Simulation summary

At the r2SCANh level, La7RhTi8Sb8O48 [P312] shows a heat of formation of -2.72 eV per atom.

At the r2SCANh level, In₇Ga₂₅N₃₂ (indium gallium nitride) [P4̄3m] (spin-unpolarized) shows a heat of formation of -0.50 eV per atom.